At the HSE06 level, O-site F (F_O) in C-type Y2O3 (net magnetization 0 μB (q = +1), 1 μB (q = 0)) shows a mass-weighted structural difference ΔQ = (Σ mi ΔR_i²)^½ between charge states +1 and 0 of 2.93 amu^½ Å and a maximum atomic displacement between charge states +1 and 0 of 0.18 Å.

According to HISS, Al-site W (W_Al) in AlN (net magnetization 0 μB (q = +3), 1 μB (q = +2)) has a mass-weighted structural difference ΔQ = (Σ mi ΔR_i²)^½ between charge states +3 and +2 of 1.50 amu^½ Å and a maximum atomic displacement between charge states +3 and +2 of 0.09 Å.

According to DD-r²SCAN, Zn-site Ru (Ru_Zn) in ZnO (spin state with total moment 0 μB for defect charge +2 and 1 μB for defect charge +1, metastable form of the defect at charge +1) has a mass-weighted structural difference ΔQ = (Σ mi ΔR_i²)^½ between charge states +2 and +1 of 2.38 amu^½ Å and a maximum atomic displacement between charge states +2 and +1 of 0.20 Å.

At the r2SCAN level, a S–Pt defect pair (S_Si–Pt_Si) in Si (net magnetization 1 μB (q = +1), 2 μB (q = 0)) (remark: the spin is unsure) shows a mass-weighted structural difference ΔQ = (Σ mi ΔR_i²)^½ between charge states +1 and 0 of 1.33 amu^½ Å and a maximum atomic displacement between charge states +1 and 0 of 0.09 Å.

At the HSE06 level, a Ti–C defect pair (Ti_Si–C_Si) in beta-Si3N4 (spin state with total moment 0 μB for defect charge 0 and 1 μB for defect charge -1, metastable form of the defect at charge -1) shows a mass-weighted structural difference ΔQ = (Σ mi ΔR_i²)^½ between charge states 0 and -1 of 1.13 amu^½ Å and a maximum atomic displacement between charge states 0 and -1 of 0.11 Å.

At the HSE06 level, O-site N (N_O) in rutile SnO2 (net magnetization 2 μB (q = +3), 1 μB (q = +2)) (remark: it has rearranged away from the named sites; one charge is never the lowest (negative U)) shows a mass-weighted structural difference ΔQ = (Σ mi ΔR_i²)^½ between charge states +3 and +2 of 3.36 amu^½ Å and a maximum atomic displacement between charge states +3 and +2 of 0.29 Å.

According to DD-r²SCAN, a Mg–B defect pair (Mg_Si–B_C) in 4H-SiC (on a hexagonal Si lattice site and a quasi-cubic C lattice site, total spin moment 1 μB in the 0 charge state and 0 μB in the -1 charge state) (remark: one charge is never the lowest (negative U)) has a mass-weighted structural difference ΔQ = (Σ mi ΔR_i²)^½ between charge states 0 and -1 of 0.80 amu^½ Å and a maximum atomic displacement between charge states 0 and -1 of 0.08 Å.

At the r2SCAN level, a vacancy–W defect pair (Vac_O–W_Hf) in m-HfO2 (on the 3-fold Hf-coordinated O site (mean O–Hf 2.08 Å), magnetic moment 2 μB in the +2 charge state and 1 μB in the +1 state, metastable configuration for charges +2 and +1) shows a mass-weighted structural difference ΔQ = (Σ mi ΔR_i²)^½ between charge states +2 and +1 of 3.48 amu^½ Å and a maximum atomic displacement between charge states +2 and +1 of 0.15 Å.

At the r2SCAN level, a H–F defect pair (H_i–F_O) in α-Al2O3 (space group R-3c) (spin state with total moment 1 μB for defect charge +3 and 0 μB for defect charge +2, metastable form of the defect at charge +3) (remark: the pair isn't bound at some charges; one charge would lose its carrier to a band) shows a mass-weighted structural difference ΔQ = (Σ mi ΔR_i²)^½ between charge states +3 and +2 of 1.41 amu^½ Å and a maximum atomic displacement between charge states +3 and +2 of 0.14 Å.

At the DD-r²SCAN level, In-site Re (Re_In) in InP (net magnetization 1 μB (q = +1), 0 μB (q = 0)) shows a mass-weighted structural difference ΔQ = (Σ mi ΔR_i²)^½ between charge states +1 and 0 of 1.34 amu^½ Å and a maximum atomic displacement between charge states +1 and 0 of 0.04 Å.

At the HSE06 level, a H–Sc defect pair (H_i–Sc_Hf) in ordered Hf0.5Zr0.5O2 (space group Pc) (net magnetization 1 μB (q = -1), 0 μB (q = -2)) (remark: one charge is never the lowest (negative U)) shows a mass-weighted structural difference ΔQ = (Σ mi ΔR_i²)^½ between charge states -1 and -2 of 5.47 amu^½ Å and a maximum atomic displacement between charge states -1 and -2 of 0.71 Å.

According to r2SCAN, a P–P defect pair (P_Si–P_Si) in low quartz (SiO2) (spin state with total moment 1 μB for defect charge -1 and 0 μB for defect charge -2, metastable form of the defect at charge -2) (remark: one charge is never the lowest (negative U); it has rearranged away from the named sites) has a mass-weighted structural difference ΔQ = (Σ mi ΔR_i²)^½ between charge states -1 and -2 of 8.72 amu^½ Å and a maximum atomic displacement between charge states -1 and -2 of 0.93 Å.